Simulation summary

## Be6N4OSr (C2/c, monoclinic)
r2SCAN shifted to the HSE06 gap results
long-wavelength limit of the optical refractive index n_∞: 2.00
clamped-ion dielectric permittivity ε(∞): 4.01
refractive index at 589 nm: 2.03
birefringence Δn at long wavelengths: 0.041
birefringence Δn at 589 nm: 0.046
Abbe's number: 47

## Sr3Au4Sb2 (C2/m)
r2SCAN+rVV10 results
mean Sr Bader volume: 19.1 Å^3
mean Au Bader volume: 29.3 Å^3
mean Sb Bader volume: 32.8 Å^3

## Cs2PoBr4Cl2 (I4/mmm)
r2SCAN shifted to the HSE06 gap + spin-orbit coupling results
theoretical E_onset − E_g: 0.24 eV
optical absorption edge at 10 μm⁻¹ (direct transitions only): 2.80 eV
direct absorption coefficient at 589 nm: 0.00 per μm
ideal solar cell efficiency for a 0.5 μm thick absorber with direct absorption only: 8.1 %

## MgPd3Sb (magnesium palladium antimonide) (P2/m, monoclinic)
DFT-r2SCAN results
Im ε_inter at ħω = 3 eV: 10
Im ε_inter at ħω = 5 eV: 4.9

## Pr2Al3Ge4 (praseodymium aluminum germanide) (Cmce, orthorhombic)
DFT-r2SCAN results
absorption cross section per unit volume of a small sphere in water from 400 to 700 nm: 9.4 μm²/μm³
absorption cross section per unit volume of a small sphere in water from 700 to 1350 nm: 3.1 μm²/μm³

## CaCu2GeSe4 (I-42m, tetragonal)
DFT-r2SCAN results
occupation n_3d per Cu atom: 9.8
VBM-referenced center of mass of the occupied Cu 3d partial DOS: -1.73 eV
occupation n_4s per Ge atom: 1.3
VBM-referenced center of mass of the occupied Ge 4s partial DOS: -10.09 eV
occupation n_4p per Ge atom: 2.2
occupation n_4p per Se atom: 4.8

## intermetallic Nb6Ir7Al16 (Fm-3m, cubic)
DFT-r2SCAN results
occupation n_4d per Nb atom: 4.2
E_F-referenced center of mass of the occupied Nb 4d partial DOS: -2.26 eV
occupation n_5d per Ir atom: 8.2
E_F-referenced center of mass of the occupied Ir 5d partial DOS: -3.68 eV
occupation n_3p per Al atom: 2.2
E_F-referenced center of mass of the occupied Al 3p partial DOS: -4.25 eV

## Nd3NiGaS7 (P63)
DFT-r2SCAN results
mean Nd Bader volume: 18.7 Å^3
mean Ni Bader volume: 10.6 Å^3
mean Ga Bader volume: 11.7 Å^3
mean S Bader volume: 26.3 Å^3